Calculated properties

We ran r2SCAN on amorphous yttrium strontium oxynitride (Y0.83Sr0.17O0.593N0.548) (remark: a learned potential made the glass) and found that its static dielectric constant is 19.5.
We ran r2SCAN on amorphous Hf0.5La0.5O1.75 (remark: a learned potential made the glass) and found that its static dielectric constant is 21.7.
We ran r2SCAN on amorphous Ta0.39Hf0.34La0.27O2.06 (remark: a learned potential made the glass) and found that its static dielectric constant is 20.2.
When amorphous Hf0.7Al0.22Zr0.08O1.89 is calculated with r2SCAN (remark: a learned potential made the glass), the static dielectric constant is 16.3.
We ran r2SCAN on amorphous Ti0.57La0.31Al0.12O1.78 (remark: a learned potential made the glass) and found that its static dielectric constant is 24.1.
When amorphous Se0.4Ge0.27S0.2Sn0.13 is calculated with r2SCAN (remark: a learned potential made the glass), the static dielectric constant is 16.7.
When amorphous Hf0.81Al0.13Ti0.06O1.94 is calculated with r2SCAN (remark: a learned potential made the glass), the static dielectric constant is 19.9.
We ran r2SCAN on amorphous Ta0.83Zr0.17O2.42 (remark: a learned potential made the glass) and found that its static dielectric constant is 18.2.
We ran r2SCAN on amorphous In0.79Zn0.15Mg0.06O1.39 (remark: a learned potential made the glass) and found that its static dielectric constant is 15.4.
When amorphous Ge0.37Se0.3As0.28Te0.05 is calculated with r2SCAN (remark: a learned potential made the glass), the static dielectric constant is 18.1.
We ran r2SCAN on amorphous Hf0.5Si0.4Nb0.1O2.05 (remark: a learned potential made the glass) and found that its static dielectric constant is 11.1.
We ran r2SCAN on amorphous Ta0.51Zn0.35Hf0.14O1.9 (remark: a learned potential made the glass) and found that its static dielectric constant is 19.0.
When amorphous Si75Zr25 oxynitride with 62% N is calculated with r2SCAN (remark: a learned potential made the glass), the static dielectric constant is 10.8.
When amorphous La0.6Nb0.4O1.9 is calculated with r2SCAN (remark: a learned potential made the glass), the static dielectric constant is 22.1.
We ran r2SCAN on amorphous Hf0.94Nb0.06O2.03 (remark: a learned potential made the glass) and found that its static dielectric constant is 18.8.
We ran r2SCAN on amorphous La0.8Hf0.2O1.6 (remark: a learned potential made the glass) and found that its static dielectric constant is 25.3.
When amorphous Zn0.46In0.26Hf0.15Ga0.13O1.34 is calculated with r2SCAN (remark: a learned potential made the glass), the static dielectric constant is 15.1.
We ran r2SCAN on amorphous hafnium zirconium oxynitride (Hf0.67Zr0.33O0.839N0.774) (remark: a learned potential made the glass) and found that its static dielectric constant is 27.2.
When amorphous In44Ga28Zn28 oxide is calculated with r2SCAN (remark: a learned potential made the glass), the static dielectric constant is 13.6.
When amorphous Si0.57Ca0.17Li0.14Ti0.12O1.62 is calculated with r2SCAN (remark: a learned potential made the glass), the static dielectric constant is 6.83.
When amorphous Si0.88Ba0.12O1.88 is calculated with r2SCAN (remark: a learned potential made the glass), the static dielectric constant is 5.17.
When amorphous Si79Al21 oxynitride with 62% N is calculated with r2SCAN (remark: a learned potential made the glass), the static dielectric constant is 7.60.
We ran r2SCAN on amorphous Sn0.55Ga0.22In0.12Si0.11O1.83 (remark: a learned potential made the glass) and found that its static dielectric constant is 12.9.
When amorphous La45Si35Al20 oxide is calculated with r2SCAN (remark: a learned potential made the glass), the static dielectric constant is 14.7.
When amorphous Si84Al16 oxynitride with 51% N is calculated with r2SCAN (remark: a learned potential made the glass), the static dielectric constant is 6.77.
We ran r2SCAN on amorphous Nb0.54Ti0.3Si0.16O2.27 (remark: a learned potential made the glass) and found that its static dielectric constant is 18.7.
We ran r2SCAN on amorphous Zn0.62In0.17Ge0.15Ga0.06O1.27 (remark: a learned potential made the glass) and found that its static dielectric constant is 13.6.
We ran r2SCAN on amorphous indium tungsten oxide (W/(In+W) = 0.15) (remark: a learned potential made the glass) and found that its static dielectric constant is 17.8.
When amorphous HfTiOx (Hf:Ti = 77:23) is calculated with r2SCAN (remark: a learned potential made the glass), the static dielectric constant is 21.7.
When amorphous Hf0.68Ge0.25Al0.07O1.96 is calculated with r2SCAN (remark: a learned potential made the glass), the static dielectric constant is 15.0.
When amorphous Hf0.82Mg0.1Ti0.08O1.9 is calculated with r2SCAN (remark: a learned potential made the glass), the static dielectric constant is 19.4.
We ran r2SCAN on amorphous Ti0.71Ta0.16Zr0.13O2.08 (remark: a learned potential made the glass) and found that its static dielectric constant is 24.7.